We ran r2SCAN ΔSCF on HSE06 geometries on an O atom (bonded to 3 Zr at 1.95 to 2.26 Å; 0.1 Å into the amorphous SiO2 from the SiO2/ZrO2 interface nearest the channel's lower face) in a stack of ZrO<sub>2</sub> on SiO<sub>2</sub>/Si(001) (remark: atoms' shifts narrowly missed their lab check; one small model of the interface; a final state kept from drawing electrons into an empty level) and found that its O 1s CLS (ref. mean BE inside a-SiO<sub>2</sub> on the upper channel surface) is -1.29 eV. When an O vacancy in amorphous In-Ga-Zn oxide (In:Ga:Zn = 1:3:6) (154-atom sample no. 1) is calculated with HSE06 (relaxed in HSE06) + transition-state theory with r2SCAN prefactors (remark: a learned potential made the glass; not checked against measurements), the log10 D (cm²/s) at 100 °C, q = +2 is -22.9, the log10 D (cm²/s) at 200 °C, q = +2 is -18.1, the log10 D (cm²/s) at 300 °C, q = +2 is -15.0 and the log10 D (cm²/s) at 400 °C, q = +2 is -12.9. We ran PBEsol ΔSCF on r2SCAN+rVV10 geometries on a surface P atom (bonded to 3 In, and to F of the adsorbate; 0.4 Å below the adsorbate-free surface's top heavy atom) beside reacted F2 (split into F (on P) and F (on In)) on clean InP(110) (coverage 0.68 per nm²) (remark: its lab check passed, but had no case like this; other products may be lower) and found that its P 2p3/2 XPS binding energy referred to the vacuum level of the surface before adsorption and calibrated to a single measured peak is 135.32 eV and its phosphorus 2p3/2 core-electron binding energy shift (ΔCEBE) from the same level in the substrate is 1.81 eV. When an O atom (neighbours In at 2.10 Å (which has 6 O), In at 2.14 Å (6 O), In at 2.18 Å (6 O); 3.24 Å from the defect) at interstitial H (charge -1; as H on metal; nearest metals In at 1.8 Å, Zn at 1.8 Å, In at 2.8 Å, Zn at 2.8 Å and Zn at 3.0 Å) in amorphous In-Ga-Zn oxide (In:Ga:Zn = 3:1:2) is calculated with HSE06 on r2SCAN geometries (remark: such values missed their lab check; a learned potential made the glass; usually not the lowest form at this charge; includes a lasting rearrangement of the glass), the ¹⁷O quadrupole coupling C_Q (eQV_zz/h) is 3.35 MHz and the quadrupolar asymmetry is 0.79. When an In atom (bonded to 6 O at 2.08 to 2.41 Å) in amorphous In-Ga-Zn-O (In:Ga:Zn = 2:1:3) (defect-free, quenched sample 1) is calculated with LAK on r2SCAN geometries (remark: such values missed their lab check, which had only other elements; a learned potential made the glass), the C_Q(¹¹⁵In) is -255 MHz. We ran CCSD(T)//PBE0-D3(BJ) on the gas-phase reaction TiMe4 + H2S → TiMe3(SH) + CH4 (remark: not checked against measurements) and found that its reaction enthalpy at 298 K is -136.8 kJ mol⁻¹. When dissociative electron ionisation of an isolated MoHCl<sub>3</sub> molecule giving neutral MoCl<sub>3</sub>, H⁺ and 2 outgoing electrons is calculated with CCSD(T)//ωB97X-D3(BJ) (remark: not checked against measurements), the thermodynamic threshold (T = 0 K) is 16.00 eV. When L12 Zr<sub>3</sub>Al (r2SCAN structure) is calculated with PBEsol + Boltzmann transport with a constant mean free path (remark: not checked against measurements), the orbital magnetoresistance with the field perpendicular to the current (three-axis average, field × mean free path = 100 T nm) is 1.7 %, the orbital magnetoresistance with the field perpendicular to the current (three-axis average, field × mean free path = 1000 T nm) is 32 %, the orbital Δρ/ρ (B ∥ I, three-axis average, Bℓ = 100 T nm) is 0.86 % and the orbital Δρ/ρ (B ∥ I, three-axis average, Bℓ = 1000 T nm) is 9.6 %. We ran r²SCAN on an O atom (neighbours In at 2.16 Å (which has 4 O), In at 2.23 Å (6 O), In at 2.32 Å (6 O), In at 2.34 Å (6 O); 4.51 Å from the defect) at an O vacancy holding one H (charge 0; as H on metal; the missing O was bonded to 4 In; nearest metals In at 2.0 Å, In at 2.2 Å, In at 2.2 Å, In at 2.7 Å and Zn at 3.6 Å) in amorphous oxide of In and Zn in the atomic ratio 2:1 (remark: a learned potential made the glass; it may ionize in a larger cell; this form is never the stable one in HSE06) and found that its s-orbital spin population in the atom's PAW sphere is 0.006 electrons and its p-projected spin density integrated over the atomic PAW sphere is 0.067 electrons. We ran RPBE ΔSCF on r2SCAN+rVV10 geometries on a surface Ir atom (bonded to O and 9 Ir, and to C of the adsorbate; 1.0 Å below the adsorbate-free surface's top heavy atom) beside reacted CoCp(CO)2 (split into C6H5CoO (on Ir) and CO (on Ir)) on 0.25 ML O(fcc)/Ir(111)-(2×2) (coverage 0.98 per nm²) (remark: its lab check passed, but had no case like this; other products may be lower) and found that its Ir 4f7/2 binding energy (referenced to the Fermi level, calibrated to one measured line) is 60.93 eV and its iridium 4f7/2 core-electron binding energy shift (ΔCEBE) from the same level in the substrate is 0.13 eV. We ran PBEsol ΔSCF on r2SCAN geometries on a vacancy of N in Si2N2O (space group Cmc21) (charge +1, atom: O with 2 Si at 1.60 to 1.65 Å, 2.6 Å from the defect) (remark: such values missed their lab check) and found that its O 1s core-level binding energy shift from the defect-free crystal is 0.89 eV. We ran PBE0-D3(BJ)//ωB97X-D3(BJ) on the gas-phase dissociative ionization e⁻ + C5Me5 → C9H12⁺ (SMILES CC1=C(C)C(C)=C(C)[C]1) + CH3 + 2 e⁻ (parent molecule: pentamethylcyclopentadienyl radical) (remark: not checked against measurements; a ground state's spin is unsure) and found that its thermodynamic threshold (T = 0 K) is 11.50 eV.